Relaxed structures from a DFT study of these cases:
- tetrakis(dimethylamido)hafnium adsorbed on a full inhibitor layer of butanethiol (bound by BuSH + OH* → C4H9S* + H2O; 3.8 per nm²) on a disordered RuO2 layer on Ru(0001), with 3.8 OH per nm² (a model of ruthenium's native oxide)
- the reaction Hf(NMe2)4 → C8H23HfN4* + H* (by C-H scission; Hf(NMe2)4 = tetrakis(dimethylamido)hafnium) at a full inhibitor layer of butanethiol (bound by BuSH + OH* → C4H9S* + H2O; 3.8 per nm²) on a disordered RuO2 layer on Ru(0001), with 3.8 OH per nm² (a model of ruthenium's native oxide)
- the reaction [C4H9S]* + Hf(NMe2)4 → NMe2* + [C4H9S]Hf(NMe2)3 (Hf(NMe2)4 = tetrakis(dimethylamido)hafnium) at a full inhibitor layer of butanethiol (bound by BuSH + OH* → C4H9S* + H2O; 3.8 per nm²) on a disordered RuO2 layer on Ru(0001), with 3.8 OH per nm² (a model of ruthenium's native oxide)
- tetrakis(dimethylamido)hafnium adsorbed on a full inhibitor layer of butanethiol (bound by BuSH + OH* → C4H9S* + H2O; 3.8 per nm²), less one molecule per cell, on a disordered RuO2 layer on Ru(0001), with 3.8 OH per nm² (a model of ruthenium's native oxide)
- the reaction [C4H9S]* + Hf(NMe2)4 → NMe2* + [C4H9S]Hf(NMe2)3 (Hf(NMe2)4 = tetrakis(dimethylamido)hafnium) at a full inhibitor layer of butanethiol (bound by BuSH + OH* → C4H9S* + H2O; 3.8 per nm²), less one molecule per cell, on a disordered RuO2 layer on Ru(0001), with 3.8 OH per nm² (a model of ruthenium's native oxide)
- the reaction O-H* + Hf(NMe2)4 → O-Hf(NMe2)3* + HNMe2 (Hf(NMe2)4 = tetrakis(dimethylamido)hafnium) at a full inhibitor layer of butanethiol (bound by BuSH + OH* → C4H9S* + H2O; 3.8 per nm²), less one molecule per cell, on a disordered RuO2 layer on Ru(0001), with 3.8 OH per nm² (a model of ruthenium's native oxide)
- the reaction Hf(NMe2)4 → C8H23HfN4* + H* (by C-H scission; Hf(NMe2)4 = tetrakis(dimethylamido)hafnium) at a full inhibitor layer of butanethiol (bound by BuSH + OH* → C4H9S* + H2O; 3.8 per nm²), less one molecule per cell, on a disordered RuO2 layer on Ru(0001), with 3.8 OH per nm² (a model of ruthenium's native oxide)

They can include metastable forms and reference structures, such as a clean host or a free molecule. Learned potentials proposed many of the starting structures, and made any amorphous part.

A slab (C22H51NO29Ru91S5), relaxed in r2SCAN+rVV10 with the first 25 atoms held:
199
Lattice="13.485 0 0 -6.7425 11.6784 0 0 0 32.5" pbc="T T F"
Ru 1.348 0.779 6
Ru 4.045 0.779 6
Ru 6.742 0.779 6
Ru 9.439 0.779 6
Ru 12.136 0.779 6
Ru 0 3.114 6
Ru 2.697 3.114 6
Ru 5.394 3.114 6
Ru 8.091 3.114 6
Ru 10.788 3.114 6
Ru -1.349 5.45 6
Ru 1.348 5.45 6
Ru 4.045 5.45 6
Ru 6.742 5.45 6
Ru 9.439 5.45 6
Ru -2.697 7.786 6
Ru 0 7.786 6
Ru 2.697 7.786 6
Ru 5.394 7.786 6
Ru 8.091 7.786 6
Ru -4.046 10.121 6
Ru -1.349 10.121 6
Ru 1.348 10.121 6
Ru 4.045 10.121 6
Ru 6.742 10.121 6
Ru 5.388 1.556 8.032
Ru 1.339 3.904 8.028
Ru 6.739 3.875 8.032
Ru 9.423 3.881 8.024
Ru -2.67 6.221 8.023
Ru -0.024 6.241 8.041
Ru 5.39 6.231 8.045
Ru 8.09 6.249 8.026
Ru -4.044 8.55 8.034
Ru -1.342 8.571 8.045
Ru 1.354 8.568 8.036
Ru 6.745 8.562 8.022
Ru -5.374 10.921 8.039
Ru -2.707 10.891 8.04
Ru 0.001 1.542 8.069
Ru 8.091 1.535 8.078
Ru 10.782 1.524 8.094
Ru 2.683 1.562 8.075
Ru -1.358 3.902 8.056
Ru 4.045 3.899 8.057
Ru 2.722 6.239 8.053
Ru 4.068 8.594 8.078
Ru -0.012 10.899 8.071
Ru 2.711 10.887 8.085
Ru 5.385 10.919 8.059
Ru 6.771 5.405 10.039
Ru 9.442 5.42 10.018
Ru 1.34 5.522 10.039
Ru 6.82 10.233 10.039
Ru 6.663 0.764 10.146
Ru 8.108 3.045 10.103
Ru 5.382 3.091 10.102
Ru 10.732 3.094 10.064
Ru -0.025 3.175 10.069
Ru 2.602 3.161 10.129
Ru -2.691 7.725 10.071
Ru -0.015 7.797 10.115
Ru 2.766 7.797 10.113
Ru 8.169 7.776 10.133
Ru 1.242 10.028 10.141
Ru -3.993 10.054 10.103
Ru 1.318 0.832 10.181
Ru 12.173 0.847 10.226
Ru 4.047 0.874 10.152
Ru 9.407 0.854 10.245
Ru 4.088 5.475 10.152
Ru 5.411 7.71 10.15
Ru -1.319 10.117 10.171
Ru -1.306 5.448 10.256
Ru 4.238 10.079 10.287
O 2.568 10.731 11.415
O 8.803 2.15 11.843
O -0.666 4.151 11.768
O -2.766 9.78 11.825
O 9.506 4.957 11.91
O 4.046 1.372 12.038
O 6.807 5.102 11.969
O 1.206 5.969 12.025
O 6.519 0.596 12.111
O 2.251 3.413 12.088
O 5.548 7.521 12.109
O 2.938 7.948 12.089
O 1.352 1.003 12.222
O 12.063 1.184 12.181
O 8.449 7.619 12.166
Ru 6.841 8.954 12.203
O 5.099 10.005 12.2
Ru 4.132 3.316 12.331
Ru -3.866 11.51 12.333
O 4.128 5.339 12.354
Ru 6.531 11.409 12.4
Ru -0.288 7.323 12.622
Ru -2.986 7.887 12.61
Ru 1.608 9.303 12.647
Ru -2.189 5.272 12.772
O -5.353 10.253 12.844
Ru -0.886 10.436 12.802
Ru 7.041 2.313 12.934
Ru 8.203 5.788 13.123
Ru 0.887 4.416 13.171
Ru 5.781 6.1 13.34
Ru 2.636 6.416 13.363
O -1.42 8.581 13.518
O 5.44 3.152 13.594
O 10.897 3.571 13.716
O -0.564 5.69 13.795
O -3.429 6.377 13.805
O 1.193 7.777 13.837
O 0.661 10.429 13.805
O 7.987 4.012 13.886
Ru 9.227 2.519 13.963
O 0.164 2.927 13.971
O 10.441 1.135 14.243
Ru 12.112 2.01 14.342
S -2.542 11.348 14.269
O 7.243 6.685 14.479
H 4.301 10.529 14.461
H -4.041 9.507 14.629
S 4.355 7.266 14.77
S 6.375 11.635 14.781
S 7.448 1.422 15.014
S 2.256 4.808 14.996
C -3.288 10.002 15.251
C 5.003 10.557 15.297
H 5.446 9.565 15.391
H -2.505 9.283 15.483
H 0.139 5.603 15.712
H 4.696 2.165 15.834
H 6.749 3.574 15.831
H 2.379 10.447 15.792
H -1.909 4.663 15.999
H 5.197 5.406 16.028
H -1.182 7.308 16.068
N -1.453 2.592 16.153
H -0.266 8.796 16.229
C 6.756 2.569 16.256
H 10.195 3.608 16.251
C 1.069 5.451 16.257
C 4.739 6.358 16.313
H 1.834 7.463 16.289
H -4.491 11.483 16.256
H 7.799 9.344 16.37
C 11.25 3.752 16.52
C -3.942 10.568 16.503
H 10.877 0.394 16.55
H 0.601 2.48 16.582
H 6.571 7.422 16.567
C 4.302 10.992 16.576
C 5.376 2.095 16.687
C 2.948 10.299 16.717
H 3.813 6.137 16.834
C -0.752 7.998 16.799
H 3.092 9.218 16.821
H 5.422 1.034 16.962
C -0.369 2.236 17.038
H 0.941 4.624 16.959
C 1.45 6.725 16.998
H 7.462 2.548 17.094
C -4.913 9.565 17.114
H -0.36 1.159 17.231
C 5.69 7.185 17.166
H -3.169 10.846 17.229
H 2.746 2.576 17.344
H -4.399 8.616 17.308
H 5.207 8.134 17.433
H -1.576 8.434 17.37
H 4.932 10.781 17.449
H -2.172 3.917 17.599
H 4.816 3.959 17.587
H 2.232 6.521 17.734
C 0.241 7.316 17.729
H 8.742 0.237 17.795
C 4.817 2.9 17.854
H 1.156 10.373 17.943
C 2.144 10.835 17.893
H -0.455 2.765 17.991
C 3.401 2.472 18.213
H 6.557 5.487 18.166
H -6.053 11.046 18.203
H -0.259 6.527 18.304
C 6.118 6.454 18.439
C -5.554 10.092 18.39
H 3.367 1.426 18.526
H 0.607 8.041 18.463
H 5.476 2.804 18.726
H 7.186 9.399 18.785
H 2.652 10.654 18.845
H 6.923 7.026 18.91
H 2.989 3.078 19.024
H 4.192 5.624 19.041
H -4.805 10.26 19.168
C 4.99 6.253 19.443
H 4.545 7.212 19.721
H 5.35 5.774 20.355

A slab (C28H70HfN4O30Ru91S5, net moment 1.8 μB), relaxed in r2SCAN+rVV10 with the first 25 atoms held:
229
Lattice="13.485 0 0 -6.7425 11.6784 0 0 0 30" pbc="T T F"
Ru 1.348 0.779 6
Ru 4.045 0.779 6
Ru 6.742 0.779 6
Ru 9.439 0.779 6
Ru 12.136 0.779 6
Ru 0 3.114 6
Ru 2.697 3.114 6
Ru 5.394 3.114 6
Ru 8.091 3.114 6
Ru 10.788 3.114 6
Ru -1.349 5.45 6
Ru 1.348 5.45 6
Ru 4.045 5.45 6
Ru 6.742 5.45 6
Ru 9.439 5.45 6
Ru -2.697 7.786 6
Ru 0 7.786 6
Ru 2.697 7.786 6
Ru 5.394 7.786 6
Ru 8.091 7.786 6
Ru -4.046 10.121 6
Ru -1.349 10.121 6
Ru 1.348 10.121 6
Ru 4.045 10.121 6
Ru 6.742 10.121 6
Ru 5.389 1.558 8.034
Ru 1.343 3.9 8.028
Ru 6.739 3.871 8.036
Ru 9.421 3.874 8.026
Ru -2.674 6.229 8.012
Ru -0.017 6.246 8.033
Ru 5.394 6.232 8.047
Ru 8.087 6.252 8.025
Ru -4.046 8.551 8.04
Ru -1.342 8.572 8.049
Ru 1.352 8.568 8.037
Ru 6.745 8.559 8.022
Ru -5.37 10.921 8.042
Ru -2.706 10.889 8.041
Ru 0.006 1.541 8.062
Ru 8.092 1.537 8.084
Ru 10.776 1.531 8.088
Ru 2.682 1.561 8.075
Ru -1.362 3.894 8.054
Ru 4.043 3.898 8.056
Ru 2.722 6.239 8.05
Ru 4.071 8.593 8.085
Ru -0.011 10.899 8.073
Ru 2.711 10.888 8.099
Ru 5.386 10.913 8.061
Ru 6.769 5.406 10.046
Ru 9.437 5.437 9.996
Ru 1.338 5.52 10.035
Ru 6.826 10.199 10.035
Ru 6.669 0.765 10.147
Ru 8.112 3.042 10.128
Ru 5.375 3.093 10.106
Ru 10.739 3.09 10.075
Ru -0.027 3.176 10.068
Ru 2.601 3.156 10.14
Ru 4.087 5.475 10.135
Ru -2.694 7.732 10.078
Ru -0.016 7.791 10.121
Ru 2.762 7.792 10.11
Ru 8.161 7.784 10.143
Ru 1.242 10.024 10.149
Ru -3.984 10.058 10.111
Ru 1.314 0.826 10.185
Ru 12.168 0.838 10.174
Ru 4.045 0.868 10.152
Ru 9.407 0.855 10.25
Ru -1.301 5.451 10.175
Ru 5.414 7.711 10.171
Ru -1.316 10.117 10.172
Ru 4.242 10.072 10.283
O 2.58 10.727 11.412
O -0.676 4.237 11.725
O -2.74 9.815 11.839
O 8.79 2.155 11.883
O 9.468 5.144 11.883
O 4.05 1.361 12.045
O 6.806 5.134 11.995
O 1.185 5.959 12.039
O 6.525 0.618 12.11
O 12.068 1.166 12.124
O 2.222 3.399 12.094
O 2.956 7.932 12.088
O 1.343 0.997 12.234
O 5.561 7.509 12.161
O 8.425 7.629 12.204
Ru 6.846 8.959 12.223
O 5.101 10.002 12.195
Ru 4.113 3.292 12.34
O 4.11 5.32 12.3
Ru 6.551 11.398 12.404
Ru -3.868 11.51 12.356
Ru -3 7.948 12.644
Ru -2.197 5.419 12.691
Ru -0.28 7.379 12.655
Ru 1.652 9.306 12.659
Ru -0.838 10.456 12.811
Ru 7.04 2.357 12.908
O -5.349 10.247 12.888
O 10.867 3.548 13.157
Ru 0.824 4.401 13.177
Ru 8.181 5.814 13.183
Ru 5.735 6.028 13.328
Ru 2.632 6.369 13.288
O 5.476 3.243 13.58
O -1.414 8.622 13.558
O 8.083 3.963 13.824
O -0.592 5.732 13.781
O -3.433 6.42 13.836
O 1.243 7.764 13.838
O 0.702 10.433 13.812
Ru 11.815 1.998 13.991
Ru 9.4 2.514 13.993
O -0.029 2.938 13.998
O 10.253 0.823 14.064
S -2.455 11.427 14.247
H 4.368 7.909 14.28
O 4.265 6.959 14.441
H 4.279 10.413 14.369
O 7.126 6.637 14.536
S 12.982 0.039 14.748
H -3.576 9.358 14.771
S 2.32 4.704 14.907
S 7.489 1.485 14.991
C 4.986 10.473 15.198
H 5.535 9.526 15.271
H -2.237 5.01 15.354
C -3.093 10.144 15.364
H 6.896 3.683 15.75
H 0.338 5.695 15.737
H -4.759 11.436 15.729
H 4.801 2.241 15.77
H 2.373 10.189 15.771
S 10.7 2.735 15.942
H -2.234 9.698 15.87
C 6.853 2.691 16.204
C 1.254 5.37 16.23
C -2.479 4.495 16.28
H 2.307 7.224 16.266
H 8.123 9.042 16.264
C -4.104 10.779 16.308
H 8.919 5.001 16.363
H 0.246 8.631 16.36
H 10.816 0.237 16.474
C 4.286 10.845 16.493
C 5.445 2.327 16.649
H -0.856 7.281 16.575
C 2.963 10.116 16.692
H -1.59 4.502 16.92
H 1.027 4.52 16.881
H 3.146 9.053 16.877
H 7.558 2.658 17.042
C 9.812 5.117 16.988
C 1.902 6.512 16.989
C -4.958 9.732 17.015
H -3.585 11.411 17.038
H 5.453 1.343 17.133
H 4.807 4.333 17.079
H -3.495 6.195 17.058
C -0.193 7.966 17.11
H 5.997 8.615 17.052
H 2.802 2.784 17.215
H 4.798 7.337 17.286
H 4.955 10.68 17.346
H -5.819 10.233 17.469
C 4.853 3.366 17.596
H 2.746 6.138 17.578
H 6.51 7.011 17.572
H -3.377 8.376 17.645
H 8.748 0.111 17.666
C 5.725 7.773 17.684
H -0.813 8.565 17.783
C 2.175 10.723 17.847
C 0.896 7.231 17.89
H 1.201 10.247 17.969
H 12.179 1.404 18.14
C 3.463 2.96 18.068
C -4.202 8.948 18.078
H 1.092 0.795 18.284
H 9.503 3.448 18.317
C 9.572 4.54 18.38
H 7.436 4.877 18.413
H 5.512 3.505 18.461
H 1.444 7.95 18.509
H 3.503 2.034 18.648
H 0.442 6.514 18.585
H 8.622 8.249 18.593
H 3.007 3.727 18.699
H -3.778 9.618 18.832
H 2.721 10.628 18.791
H 10.444 4.75 19.01
C 8.313 5.093 19.028
H 8.374 6.177 19.138
N 5.577 8.203 19.056
C 12.066 1.032 19.169
C 0.887 0.474 19.317
H 11.039 0.677 19.279
N 6.275 11.657 19.463
H 4.186 6.698 19.632
H -5.127 11.383 19.583
H 12.203 1.894 19.842
H 5.891 6.272 19.894
C 5.17 7.102 19.917
H 1.066 1.347 19.965
H 8.144 4.664 20.019
Hf 5.779 9.83 20.252
H 2.87 8.554 20.536
H 5.09 7.424 20.968
H 7.753 7.474 20.996
H 1.924 9.969 21.005
N 4.013 10.173 21.229
C 2.812 9.371 21.259
H -4.324 8.413 21.511
N 7.321 9.454 21.536
C 8.09 8.241 21.697
H 9.805 0.259 21.898
H 11.559 0.24 22.09
C 3.92 11.293 22.144
H 2.632 8.934 22.253
H -6.317 11.395 22.335
H -4.687 10.716 22.374
C -5.754 10.469 22.486
H 8 7.83 22.715
H 3.799 10.968 23.188
H 7.577 10.149 23.527

A slab (C28H70HfN4O30Ru91S5, net moment 2.7 μB), relaxed in r2SCAN+rVV10 with the first 25 atoms held:
229
Lattice="13.485 0 0 -6.7425 11.6784 0 0 0 30" pbc="T T F"
Ru 1.348 0.779 6
Ru 4.045 0.779 6
Ru 6.742 0.779 6
Ru 9.439 0.779 6
Ru 12.136 0.779 6
Ru 0 3.114 6
Ru 2.697 3.114 6
Ru 5.394 3.114 6
Ru 8.091 3.114 6
Ru 10.788 3.114 6
Ru -1.349 5.45 6
Ru 1.348 5.45 6
Ru 4.045 5.45 6
Ru 6.742 5.45 6
Ru 9.439 5.45 6
Ru -2.697 7.786 6
Ru 0 7.786 6
Ru 2.697 7.786 6
Ru 5.394 7.786 6
Ru 8.091 7.786 6
Ru -4.046 10.121 6
Ru -1.349 10.121 6
Ru 1.348 10.121 6
Ru 4.045 10.121 6
Ru 6.742 10.121 6
Ru 5.389 1.559 8.04
Ru 1.344 3.898 8.027
Ru 6.737 3.868 8.03
Ru 9.421 3.872 8.026
Ru -2.673 6.23 8.009
Ru -0.017 6.246 8.033
Ru 2.72 6.24 8.047
Ru 5.393 6.237 8.044
Ru 8.089 6.253 8.019
Ru -4.045 8.553 8.04
Ru -1.341 8.572 8.048
Ru 1.353 8.568 8.038
Ru 6.743 8.559 8.023
Ru -5.371 10.921 8.041
Ru -2.706 10.892 8.043
Ru 0.005 1.541 8.062
Ru 8.092 1.535 8.086
Ru 10.774 1.531 8.092
Ru 2.682 1.562 8.076
Ru -1.362 3.893 8.053
Ru 4.043 3.898 8.06
Ru 4.075 8.592 8.089
Ru -0.011 10.899 8.076
Ru 2.711 10.888 8.099
Ru 5.386 10.912 8.063
Ru 6.773 5.406 10.027
Ru 9.44 5.437 9.989
Ru 1.34 5.516 10.033
Ru 6.828 10.199 10.037
Ru 8.102 3.036 10.131
Ru 5.386 3.093 10.113
Ru 10.739 3.089 10.078
Ru -0.025 3.173 10.068
Ru 2.606 3.163 10.144
Ru 4.085 5.474 10.126
Ru -2.694 7.731 10.076
Ru -0.016 7.79 10.122
Ru 2.765 7.789 10.111
Ru 8.162 7.782 10.138
Ru 1.242 10.024 10.149
Ru -3.981 10.055 10.112
Ru 1.313 0.824 10.18
Ru 6.667 0.763 10.151
Ru 12.167 0.835 10.177
Ru 4.043 0.868 10.15
Ru -1.3 5.449 10.173
Ru 5.414 7.706 10.187
Ru -1.318 10.115 10.17
Ru 9.403 0.855 10.255
Ru 4.241 10.067 10.284
O 2.581 10.723 11.412
O -0.68 4.233 11.72
O -2.771 9.826 11.842
O 8.743 2.158 11.898
O 9.482 5.153 11.874
O 6.842 5.112 11.964
O 1.183 5.945 12.034
O 6.494 0.651 12.114
O 12.047 1.148 12.13
O 4.038 1.347 12.056
O 2.248 3.366 12.102
O 2.962 7.915 12.088
O 1.329 0.977 12.23
O 5.585 7.478 12.185
O 8.429 7.632 12.196
Ru 6.84 8.947 12.222
O 5.09 9.982 12.198
O 4.091 5.293 12.268
Ru 4.141 3.26 12.371
Ru 6.533 11.382 12.41
Ru -3.877 11.51 12.378
Ru -2.994 7.954 12.639
Ru -2.192 5.419 12.687
Ru -0.275 7.372 12.652
Ru 1.656 9.291 12.658
Ru -0.834 10.491 12.823
Ru 6.983 2.444 12.888
O -5.366 10.237 12.9
O 10.86 3.539 13.135
Ru 0.825 4.389 13.174
Ru 8.186 5.822 13.17
Ru 5.725 5.935 13.3
Ru 2.633 6.344 13.28
O -1.403 8.632 13.538
O 5.5 3.517 13.614
O 8.093 3.976 13.803
O -0.586 5.721 13.779
O -3.43 6.426 13.827
O 1.249 7.747 13.838
O 0.707 10.428 13.805
Ru 11.798 1.998 13.989
Ru 9.389 2.52 13.986
O -0.04 2.921 13.986
O 10.228 0.828 14.08
H 4.412 7.828 14.278
S -2.476 11.415 14.277
O 4.276 6.881 14.435
H 4.249 10.425 14.373
O 7.105 6.598 14.511
S 12.963 0.035 14.75
H -3.547 9.31 14.779
S 2.315 4.683 14.901
S 7.435 1.523 14.95
C 4.957 10.48 15.201
H -2.18 5.007 15.322
H 5.495 9.527 15.274
C -3.07 10.095 15.378
H 0.37 5.746 15.732
H 2.315 10.371 15.748
H 4.769 2.323 15.765
H 6.898 3.715 15.767
H -4.837 11.22 15.799
S 10.683 2.761 15.938
H -2.189 9.66 15.855
C 6.836 2.713 16.197
C -2.478 4.523 16.248
H 8.921 5.043 16.245
C 1.272 5.384 16.224
H 2.403 7.19 16.254
H 0.355 8.632 16.338
C -4.072 10.677 16.361
H 10.862 0.266 16.506
H 8.365 8.806 16.545
C 4.264 10.863 16.498
C 5.422 2.37 16.641
H -0.782 7.325 16.636
C 2.896 10.214 16.663
H 3.007 9.133 16.794
H -1.618 4.529 16.926
H 1.011 4.544 16.875
C 9.798 5.193 16.885
H -3.507 6.274 16.892
H 7.544 2.643 17.03
C 1.973 6.496 16.981
H 6.075 8.674 17.044
H -3.574 11.408 17.008
H 5.411 1.372 17.097
H 4.819 4.373 17.129
C -0.078 8.006 17.124
H 4.708 7.56 17.201
C -4.741 9.595 17.206
H 2.796 2.844 17.276
H 4.91 10.634 17.353
H 6.353 6.996 17.496
C 4.862 3.394 17.623
H 2.806 6.085 17.559
C 5.676 7.85 17.631
H 8.769 0.215 17.706
H -5.619 10.035 17.691
H -3.002 8.431 17.812
H -0.654 8.646 17.796
C 2.151 10.815 17.848
C 1.011 7.261 17.892
H 1.158 10.378 17.968
H 12.32 1.376 18.094
C 3.478 2.993 18.117
H 7.372 4.943 18.242
H 1.22 0.735 18.314
H 9.486 3.606 18.308
C 9.519 4.702 18.301
C -3.823 8.993 18.262
H 5.541 3.503 18.477
H 1.595 7.98 18.476
H 0.559 6.573 18.617
H 3.521 2.053 18.674
H 3.047 3.75 18.777
H 2.704 10.665 18.78
H 10.358 4.982 18.949
C 8.218 5.252 18.861
H 8.224 6.344 18.876
H -4.369 8.316 18.92
H -3.383 9.775 18.888
N 5.562 8.236 19.02
C 12.176 1.028 19.129
H 11.141 0.692 19.221
C 0.983 0.439 19.347
H 4.084 6.797 19.548
N 6.361 11.643 19.465
H -5.048 11.345 19.65
H 12.312 1.9 19.788
H 5.761 6.266 19.794
C 5.089 7.134 19.844
H 8.035 4.903 19.88
H 1.155 1.324 19.981
Hf 5.814 9.83 20.248
H 2.849 8.649 20.525
H 5.025 7.427 20.904
H 7.683 7.387 20.995
H 1.96 10.088 21.032
N 4.059 10.213 21.229
C 2.83 9.454 21.262
N 7.335 9.383 21.536
H -4.367 8.247 21.573
C 8.032 8.13 21.715
H 9.929 0.333 21.919
H 11.682 0.233 22.108
C 4.015 11.326 22.155
H 2.649 9.005 22.252
H -6.21 11.332 22.328
H -4.623 10.561 22.403
C -5.704 10.376 22.493
H 7.883 7.718 22.726
H 3.881 10.996 23.196
H 7.587 10.068 23.532

A slab (C20H46O30Ru91S5, net moment 2.8 μB), relaxed in r2SCAN+rVV10 with the first 25 atoms held:
192
Lattice="13.485 0 0 -6.7425 11.6784 0 0 0 27.5" pbc="T T F"
Ru 1.348 0.779 6
Ru 4.045 0.779 6
Ru 6.742 0.779 6
Ru 9.439 0.779 6
Ru 12.136 0.779 6
Ru 0 3.114 6
Ru 2.697 3.114 6
Ru 5.394 3.114 6
Ru 8.091 3.114 6
Ru 10.788 3.114 6
Ru -1.349 5.45 6
Ru 1.348 5.45 6
Ru 4.045 5.45 6
Ru 6.742 5.45 6
Ru 9.439 5.45 6
Ru -2.697 7.786 6
Ru 0 7.786 6
Ru 2.697 7.786 6
Ru 5.394 7.786 6
Ru 8.091 7.786 6
Ru -4.046 10.121 6
Ru -1.349 10.121 6
Ru 1.348 10.121 6
Ru 4.045 10.121 6
Ru 6.742 10.121 6
Ru 5.39 1.559 8.037
Ru 1.345 3.9 8.028
Ru 6.739 3.868 8.03
Ru 9.42 3.874 8.024
Ru -2.672 6.229 8.01
Ru -0.017 6.245 8.035
Ru 2.72 6.24 8.047
Ru 5.393 6.236 8.043
Ru 8.089 6.253 8.019
Ru -4.046 8.552 8.038
Ru -1.34 8.573 8.049
Ru 1.352 8.568 8.038
Ru 6.742 8.56 8.024
Ru -5.371 10.92 8.041
Ru -2.705 10.89 8.044
Ru 0.003 1.543 8.062
Ru 8.093 1.535 8.085
Ru 10.776 1.529 8.09
Ru 2.681 1.564 8.074
Ru -1.361 3.895 8.053
Ru 4.043 3.9 8.059
Ru 4.075 8.592 8.088
Ru -0.011 10.899 8.076
Ru 2.712 10.888 8.099
Ru 5.387 10.914 8.065
Ru 6.773 5.404 10.028
Ru 9.441 5.436 9.991
Ru 1.339 5.518 10.037
Ru 6.827 10.215 10.044
Ru 4.043 0.868 10.143
Ru 8.11 3.033 10.133
Ru 5.384 3.092 10.11
Ru 10.738 3.09 10.07
Ru -0.027 3.175 10.07
Ru 2.609 3.168 10.142
Ru 4.086 5.474 10.127
Ru -2.695 7.733 10.074
Ru -0.018 7.791 10.124
Ru 2.764 7.789 10.11
Ru 8.162 7.78 10.136
Ru 1.242 10.024 10.147
Ru -3.987 10.055 10.11
Ru 1.31 0.829 10.172
Ru 6.669 0.763 10.15
Ru 12.171 0.838 10.187
Ru -1.3 5.447 10.18
Ru 5.412 7.703 10.185
Ru -1.318 10.115 10.176
Ru 9.406 0.854 10.255
Ru 4.24 10.066 10.288
O 2.577 10.725 11.412
O -0.684 4.223 11.733
O -2.762 9.838 11.846
O 8.791 2.159 11.896
O 9.496 5.125 11.876
O 4.038 1.345 12.046
O 6.846 5.094 11.966
O 1.184 5.948 12.039
O 6.498 0.647 12.109
O 12.035 1.159 12.146
O 2.251 3.369 12.093
O 2.955 7.918 12.089
O 1.312 0.987 12.216
O 5.585 7.471 12.178
O 8.424 7.627 12.19
Ru 6.832 8.947 12.221
O 5.079 9.978 12.211
O 4.101 5.291 12.268
Ru 4.15 3.253 12.371
Ru 6.514 11.385 12.411
Ru -3.897 11.519 12.351
Ru -2.996 7.957 12.629
Ru -2.185 5.416 12.696
Ru -0.274 7.371 12.657
Ru 1.644 9.296 12.655
Ru -0.85 10.487 12.84
Ru 7.005 2.442 12.868
O -5.376 10.246 12.878
Ru 0.831 4.392 13.181
Ru 8.195 5.809 13.164
O 10.886 3.579 13.259
Ru 5.735 5.934 13.3
Ru 2.644 6.346 13.278
O -1.413 8.629 13.545
O 5.519 3.48 13.607
O 8.104 3.957 13.814
O -0.577 5.726 13.787
O -3.427 6.434 13.814
O 1.25 7.754 13.831
O 0.693 10.413 13.814
Ru 11.817 1.996 14.033
Ru 9.418 2.512 14.026
O -0.016 2.922 14.026
O 10.264 0.815 14.149
H 4.423 7.833 14.274
S -2.552 11.448 14.275
O 4.285 6.887 14.433
O 7.117 6.593 14.504
H 4.446 10.28 14.482
S 13.051 0.068 14.772
S 2.467 4.553 14.778
H -3.362 9.228 14.78
S 7.44 1.467 14.892
C -3.288 10.166 15.338
C 5.145 10.44 15.306
H -1.854 4.865 15.352
H 5.776 9.548 15.424
H -4.307 10.514 15.532
H 9.176 5.285 15.94
H 5.673 2.532 16.037
S 10.704 2.748 15.999
H 7.09 3.59 15.973
H 0.214 6.308 15.961
C 6.759 2.567 16.167
C -2.333 4.497 16.256
H 1.758 7.056 16.305
C 1.78 4.912 16.424
H -1.46 9.728 16.378
H 3.716 11.591 16.401
H 1.102 4.074 16.619
C 1.089 6.247 16.614
H -3.153 6.419 16.587
C -2.498 9.981 16.622
C 4.403 10.762 16.593
C 9.987 5.381 16.669
H 3.776 9.892 16.829
H 4.648 0.375 17.042
H -1.572 4.458 17.044
H 2.635 4.813 17.101
H -2.918 9.112 17.143
H 12.663 0.272 17.538
C 7.178 2.058 17.538
C -2.549 11.193 17.546
H 6.95 0.99 17.625
H 8.265 2.146 17.641
H 7.534 6.064 17.694
H -1.054 7.669 17.719
H -3.597 11.462 17.723
C 5.292 11.088 17.784
H 0.435 8.58 17.932
H 5.975 10.252 17.971
H 9.08 4.104 18.146
C 9.453 5.131 18.071
C 0.684 6.434 18.073
C -0.12 7.707 18.283
H 0.098 5.569 18.406
C 8.344 6.112 18.426
H 8.721 7.139 18.421
H 6.593 3.895 18.495
H 5.407 2.611 18.617
C 6.482 2.819 18.662
H 1.583 6.449 18.7
H -0.795 10.695 18.724
H 10.273 5.212 18.796
H 10.569 0.576 18.867
C -1.849 10.941 18.874
C 4.477 11.392 19.034
H -0.367 7.864 19.335
H 3.84 10.546 19.304
H 7.927 5.914 19.415
H -2.307 10.103 19.404
H 4.843 0.137 19.525
H 5.118 11.615 19.888
C 7.033 2.45 20.032
H 8.091 2.715 20.108
H 6.951 1.375 20.211
H 6.5 2.966 20.832
